AgRu2MgY4 (R-3m) / r²SCAN / imaginary part of the interband dielectric function at 0.5 eV 37 / imaginary part of the interband dielectric function at 0.75 eV 33 / imaginary part of the interband dielectric function at 1 eV 26 / imaginary part of the interband dielectric function at 1.25 eV 22 / imaginary part of the interband dielectric function at 1.5 eV 20 / imaginary part of the interband dielectric function at 2 eV 14
MgZrPtCu (F-43m) / r²SCAN / calculated energy gap 0.0 eV